Simulation summary

| Compound | System | Theory | Length of the newly formed Ge-Si bond in the product [Å] | Length of the newly formed Cl-Si bond in the product [Å] |
|---|---|---|---|---|
| H-covered Si(001)-(2×1) with rebonded SB step edges, apart from the reacting sites | reaction GeCl4(g) → GeCl3* + Cl* (dissociative adsorption) at the two atoms of the upper terrace's last dimer (bare Si and bare Si), lateral cell area of 4.73 nm² | r2SCAN+rVV10 | 2.40 | 2.08 |